Calculated properties

TiPdZn2 [F-43m] | r²SCAN | average volume per atom: 14.5 A^3/atom
rhombohedral CuAuF$_6$ [R$\bar{3}$], Zn on the Au site (Zn$_{\mathrm{Au}}$), 1 in every 4 substituted | r²SCAN (remark: doubtful: two programs disagree under PBEsol) | a-axis lattice constant: 5.128 Å | cell parameter along the c axis: 13.69 Å | avg. dopant–NN distance (6 neighbors): 2.014 Å | change in cell volume per atom: -5.527 %
In7GaP7Sb [Cm], neutral In-on-P antisite (site 1 of 7), 32-atom cell, from the pure elements | r²SCAN (remark: doubtful) | formation energy: 2.31 eV
tetragonal NbLaPO [P4/nmm], (100) slab, 8.0 Å slab | HSE06 (remark: doubtful: it includes the strain energy of another functional's geometry) | E$_{surf}$: 1.45 J/m^2
rhombohedral Ni$_2$CoRu [R$\bar{3}$m], (10$\bar{1}$0) slab, 5.9 Å slab | optPBE-vdW | DOS near E$_F$ (about ±0.2 eV): 1.636 states/eV per atom | spin polarisation of the electronic states near the Fermi level: -38.67 % | largest single-site spin moment (m$_{max}$): 1.820 μ_B
Nb$_2$NiS$_4$Se$_2$, Sb on the S site (Sb$_{\mathrm{S}}$) (next to 3 Nb) in a sheet, 1 in every 12 substituted | r²SCAN | ΔE$_{sub}$: 1.99 eV
monoclinic In$_5$CuPd$_6$ [C2/m], neutral Pd vacancy (V$_{\mathrm{Pd}}$) (next to 2 Cu, 6 In and 6 Pd), supercell size: 24 atoms, reference: pure elements | r2SCAN+SOC (remark: doubtful: it includes the strain energy of another functional's geometry) | formation energy: 0.86 eV
tetragonal Al$_3$Mn$_4$Ta [P4/mmm], (110) slab, 4.2 Å slab | r2SCAN+rVV10 | E$_{surf}$: 1.89 J/m^2
cubic Pd$_2$Li [Fd$\bar{3}$m] | WC | DOS near E$_F$ (about ±0.4 eV): 0.462 states/eV per atom
orthorhombic Sc$_5$SbBi$_4$ [Immm], neutral Cu interstitial (Cu$_{\mathrm{i}}$), supercell size: 30 atoms, reference: pure elements | OFR2 (remark: doubtful: it includes the strain energy of another functional's geometry) | formation energy: 0.33 eV
Al$_4$Pt$_4$Ba, (101)-oriented film, approximately 8 Å thick, indexed in the ordered unit cell, with In on the outermost Al sites | BEEF-vdW | DOS near E$_F$ (about ±0.2 eV): 0.490 states/eV per atom
orthorhombic La$_5$PAs$_4$ [Immm], (100) slab, 4.3 Å slab | LDA (remark: doubtful: it includes the strain energy of another functional's geometry) | E$_{surf}$: 1.13 J/m^2
W$_3$Nb$_4$, (0001)-oriented film, around 13 Å thick, {111} surface in the parent cubic setting, substitutional V on the outermost W sites | HSE06 (remark: doubtful: the result may owe much to the strain of another method's geometry) | vacuum work function: 4.08 eV
orthorhombic SnIn$_5$Au$_3$ [Imm2] | MACE-MPA-0 (machine-learned potential) | bulk modulus B$_0$: 55 GPa
orthorhombic CdMg$_2$S$_2$Se [Cmc2$_1$], (100) slab, 12.3 Å slab | PBEsol | E$_{surf}$: 0.56 J/m^2
rutile-type iridium oxide, Te on the Ir site (Te$_{\mathrm{Ir}}$), 1 in every 16 substituted | PBEsol | DOS near E$_F$ (about ±0.4 eV): 0.472 states/eV per atom
tetragonal SnGe$_2$Si$_5$ [P$\bar{4}$2m] | PBEsol | average volume per atom: 22.3 A^3/atom
D03 triiron silicide | PBEsol+DMFT | max. long-lived d moment (PM state): 2.302 μ_B | max. instantaneous d moment: 2.579 μ_B
MnB3 [C2/m] | LDA (remark: doubtful: it includes the strain energy of another functional's geometry) | heat of formation: -0.28 eV/atom
monoclinic YBaBSe$_4$ [P2$_1$/m], Cl on the Se site (Cl$_{\mathrm{Se}}$) (site 1 of 3), 1 in every 16 substituted | r²SCAN | computed energy gap between occupied and unoccupied states: 0.754 eV
orthorhombic Si$_4$C [Imm2], Ga on the Si site (Ga$_{\mathrm{Si}}$) (site 2 of 5), 1 in every 40 substituted | HSE12s | DOS near E$_F$ (about ±0.4 eV): 0.065 states/eV per atom
cubic Ba$_4$O$_3$ [P$\bar{4}$3m], As on the O site (As$_{\mathrm{O}}$), 1 in every 12 substituted | r²SCAN | a-axis lattice constant: 6.131 Å | avg. dopant–NN distance (4 neighbors): 3.087 Å | change in cell volume per atom: 3.475 %
orthorhombic Ca$_2$CdAsBi [Cmc2$_1$] | MACE-MPA-0 (machine-learned potential) | softest optical mode frequency at q = 0 (negative if unstable): 36.57 cm^-1
Cd4HgS3Se2 [R3m], (010) surface, 6.3 Å film | PBEsol | E$_{surf}$: 0.37 J/m^2